Simulation summary

compound & symmetry & method & Reuss bulk modulus at 300 K by r2SCAN+U [GPa] \\
\hline
Pt2TiO6 & P42/mnm & r²SCAN+U, Reuss's bound at 300 K & 245.6 \\